Simulation summary

r²SCAN with a full core hole run on amorphous In-Ga-Zn-O (In:Ga:Zn = 1:4:1), O atom (neighbours Ga at 1.88 Å (which has 3 O), Zn at 1.92 Å (4 O), In at 2.09 Å (5 O); 2.92 Å from the defect) at an O vacancy (charge 0; the missing O was bonded to 3 Ga and 1 Zn; nearest metals Ga at 1.4 Å, Ga at 1.8 Å, Ga at 2.4 Å, Zn at 2.5 Å and Ga at 3.7 Å), spectral broadening 1 eV, measured ZnO peak used as the energy calibration standard (remark: not checked against measurements; a learned potential made the glass) finished: oxygen K-edge photoabsorption cross section at peak 1 of 4 = 0.95 Mb, O K-edge XANES peak height (absolute cross section, 2nd of 4 peaks) = 0.74 Mb, photoabsorption cross-section σ at the 3rd of 4 O K-edge peaks = 0.54 Mb, photoabsorption cross-section σ at O K-edge peak 4 of 4 = 0.45 Mb
rev-vdW-DF2 run on hydroxylated (101) face of α-cristobalite SiO2 with 4.9 OH nm⁻² present as single silanols, band of the Si-O stretch of O bonded to Hf and Si (mixed with the Hf-O stretch of O bonded to Hf and Si; one mode per cell) at the reacting site before the step O-HfBr3* + H2O → O-HfBr2(OH)* + HBr (earlier: HfBr4 binds at O-H and loses Br as HBr), cell area 1.6 nm² finished: average length of the stretching bonds = 1.632 Å
PBEsol ΔSCF on r²SCAN+rVV10 geometries run on bare bixbyite In2O3(111), F atom (in F5Mo; bonded to Mo, and to In of the surface; F-Mo 2.07 Å, F-surface In 2.17 Å) of reacted MoF6 (split into F5MoO (with O from the slab, on In) and F (on In)), coverage 0.56 per nm² (remark: its lab check passed, but had no case like this; other products may be lower) finished: F 1s binding energy (referenced to the vacuum level of the adsorbate-free surface, calibrated to one measured line) = 690.07 eV
CCSD(T)//ωB97X-D3(BJ) run on the gas-phase protolysis TiH(CH3)Cl2 + H2 → TiH2(CH3)Cl + HCl (remark: the same calculation in ωB97M-V missed its lab check on transition metals' reaction enthalpies) finished: molar reaction enthalpy ΔrH at T = 298 K = 200.7 kJ/mol